Crystal & Space group & Method & Result \\
\hline
tetragonal CoCrFeO$_4$ & P4$_1$22, #91 & r2SCAN+U & valence-band effective DOS at 300 K 2.2e+20 per cm³; ΔE to next VB (same spin) 0.01 eV; energy offset to the valence-band maximum of the other spin channel 0.21 eV \\
monoclinic BaF$_6$Nb & C2/m, #12 & r²SCAN & valence-band effective DOS at 300 K 1.9e+21 per cm³ \\
trigonal CaO$_6$PuY & P-31c, #163 & r²SCAN & valence-band effective DOS at 300 K 2.3e+20 per cm³; ΔE to next VB (same spin) 0.10 eV; energy offset to the valence-band maximum of the other spin channel 0.12 eV \\
rhombohedral CaCl$_6$Li$_2$Mn & R3, #146 & r2SCAN+U & valence-band effective DOS at 300 K 8.6e+20 per cm³; ΔE to next VB (same spin) 0.00 eV; energy offset to the valence-band maximum of the other spin channel 0.70 eV \\
cubic CaFe$_3$O$_{12}$Ti$_4$ & Im-3, #204 & r2SCAN+U & valence-band effective DOS at 300 K 2.5e+20 per cm³; ΔE to next VB (same spin) 0.00 eV; energy offset to the valence-band maximum of the other spin channel 0.27 eV \\
monoclinic C$_{10}$H$_8$CaCuO$_{11}$ & C2/c, #15 & r2SCAN+rVV10 & valence-band effective DOS at 300 K 5.8e+20 per cm³; ΔE to next VB (same spin) 0.00 eV; energy offset to the valence-band maximum of the other spin channel 0.06 eV \\
monoclinic F$_6$GdK$_2$Rb & C2/m, #12 & r²SCAN & valence-band effective DOS at 300 K 2.4e+21 per cm³; ΔE to next VB (same spin) 0.00 eV; energy offset to the valence-band maximum of the other spin channel 0.78 eV \\
Na6Mn2V4O15 & P2/c & r2SCAN+U & valence-band effective DOS at 300 K 5.4e+20 per cm³; ΔE to next VB (same spin) 0.00 eV; energy offset to the valence-band maximum of the other spin channel 1.52 eV \\
LiCrV(PO4)2(OH)2 & P1 & r2SCAN+U & valence-band effective DOS at 300 K 2.2e+20 per cm³; ΔE to next VB (same spin) 0.14 eV; energy offset to the valence-band maximum of the other spin channel 1.00 eV \\
tetragonal BaO$_4$OsRb$_2$ & I-4, #82 & r²SCAN & valence-band effective DOS at 300 K 1.3e+21 per cm³; ΔE to next VB (same spin) 0.00 eV; energy offset to the valence-band maximum of the other spin channel 1.29 eV \\
cubic MnNpO$_6$Ra$_2$ & Fm-3m, #225 & r2SCAN+U & valence-band effective DOS at 300 K 1.5e+21 per cm³; ΔE to next VB (same spin) 0.00 eV; energy offset to the valence-band maximum of the other spin channel 1.12 eV \\
triclinic C$_{20}$H$_{20}$N$_2$NiO$_{10}$ & P-1, #2 & r2SCAN+rVV10 & valence-band effective DOS at 300 K 6.2e+20 per cm³; ΔE to next VB (same spin) 0.08 eV; energy offset to the valence-band maximum of the other spin channel 0.09 eV \\
triclinic F$_3$Mn & P-1, #2 & r2SCAN+U & valence-band effective DOS at 300 K 6e+19 per cm³; ΔE to next VB (same spin) 0.00 eV; energy offset to the valence-band maximum of the other spin channel 2.60 eV \\
orthorhombic Gd$_5$La$_3$O$_{12}$ & I2$_1$2$_1$2$_1$, #24 & r²SCAN & valence-band effective DOS at 300 K 2.9e+20 per cm³; ΔE to next VB (same spin) 0.00 eV; energy offset to the valence-band maximum of the other spin channel 0.06 eV \\
cubic O$_7$Ti$_2$Yb$_2$ & Fd-3m, #227 & r²SCAN & valence-band effective DOS at 300 K 1.4e+20 per cm³; ΔE to next VB (same spin) 0.00 eV; energy offset to the valence-band maximum of the other spin channel 0.22 eV \\
C₅H₄CoNO₃P & P2₁/c, No. 14 & r2SCAN+rVV10 & valence-band effective DOS at 300 K 7.9e+20 per cm³; ΔE to next VB (same spin) 0.00 eV; energy offset to the valence-band maximum of the other spin channel 0.07 eV \\